Within r²SCAN molecular dynamics, the recoil ejection of N from the surface of clean Mo(100) surface after addition of 2.5 N/nm² (outermost N atom with 5 N-Mo bonds to the surface, 7.974 eV recoil along the outward surface normal, 0.79 nm² cell, 0 K, single trajectory) is found to have a peak retarding force on the recoiling nitrogen atom of 4.95 eV/Å, a vertical distance risen by N at the point of strongest force of 1.15 Å, an outgoing angle θ_out measured from the normal as the N gets clear of the surface of 0 °, a kinetic energy of the outgoing nitrogen atom transverse to the surface normal as it comes free of 0.00 eV, a kinetic energy in the slab upon escape of the nitrogen atom of 0.21 eV and a largest displacement of any substrate atom when the nitrogen atom breaks free of the surface of 0.20 Å.

The Si-Zr pair (Si_Hf–Zr_Hf) in o-hafnia in Pca2₁ (charge +1, spin 1/2, about C1 symmetry, nucleus: O with 1 Si at 1.87 Å and 2 Hf at 2.10 to 2.23 Å, 2.22 Å from the atom with the most spin) was studied in PBEsol on HSE06 geometries (remark: the electron may be partly the host's own), where its ¹⁷O A_iso equals -37.3 MHz, its anisotropic ¹⁷O hyperfine coupling constant b (A∥ = a + 2b) equals -47.1 MHz, its quadrupolar coupling constant χ of oxygen-17 equals -3.47 MHz and its site spin magnetisation (Voronoi-cell integration) equals 0.296 electrons.

Cu substituting for Al at the coincidence interface of Al3Sc(111) with N-terminated wurtzite AlN(000-1) (one solute atom per 1.16 nm², matched at 4:13 surface cells, rotated by 13.9°, AlN strained by 3.2% and 3.2%) was studied in DFT (r2SCAN) (remark: this method missed its lab check; an idealized interface, with no sites tried inside the AlN; the conductor would break within itself first; the fracture surfaces are metastable), where its change in ideal work of separation per segregant atom, Rice-Wang thermodynamic model, segregant on the Al₃Sc fracture surface (negative if embrittling) equals 0.03 eV and its solute-induced change in the work of separation per unit area, with the solute left on the Al₃Sc fracture surface equals 0.00 J m⁻².

Within DFT (r2SCAN), an O atom (bonded to 2 Ga and 1 Zn; 3.03 Å from the defect) at interstitial H (charge +1; as a hydroxyl; nearest metals Ga at 2.3 Å, Ga at 2.4 Å, Zn at 2.5 Å, Zn at 2.6 Å and Ga at 3.1 Å) in In-Ga-Zn oxide (amorphous, 1:4:1 metal atomic ratio) (remark: such values missed their lab check; a learned potential made the glass; the sign means little, as η is near 1) is found to have a nuclear quadrupole coupling constant C_Q of ¹⁷O of -4.93 MHz and an EFG asymmetry parameter η of 0.98.

the gas-phase dissociation BMe3(thf) → BMe2(thf) + CH3 (thf: tetrahydrofuran) was studied in B2GP-PLYP-D3(BJ)//ωB97X-D3(BJ) (remark: not checked against measurements), where its ΔE_diss(0 K) equals 4.15 eV.

Within B2GP-PLYP-D3(BJ)//ωB97X-D3(BJ), the gas-phase ion-pair formation e⁻ + Zr(OMe)4(OMe2) → Zr(OMe)3(OMe2)⁺ + OCH3⁻ + e⁻ (remark: not checked against measurements) is found to have a thermochemical reaction threshold ΔE(0 K) of 7.52 eV.

Within transition-state theory on HSE06-D3(BJ)//r²SCAN+rVV10, the reaction H* + H* → H2(g) (recombinative desorption) at two bonded surface atoms (In-H and N-H) on otherwise clean InN(112̄0) surface (1.40 nm² slab cell) (remark: r2SCAN+rVV10 missed its lab check on barriers) is found to have a log k (base 10, s⁻¹), 400 °C of -2.4, a log k (base 10, s⁻¹), 550 °C of 0.4 and a log k (base 10, s⁻¹), 700 °C of 2.4.

The reaction Si-CH3 + H2S → Si-SH + CH4 of one molecule with one Si-CH3 bond in hydrogenated amorphous silicon carbide (SiC:H) with 42% H (modelled as Si40C44H60) (at one 1.87 Å bond picked for a low transition state, with the attacked Si bonded to 1 H and 3 C, and the leaving C to 3 H and 1 Si at angles of 107°, 112° and 114° to the bond) was studied in r²SCAN+rVV10 (remark: this method missed its lab check on reaction energies; the glass is a bond-switching model), where its ΔE_rxn (vs. free molecule + empty glass, by-product removed to the gas phase, negative = favourable) equals -0.82 eV.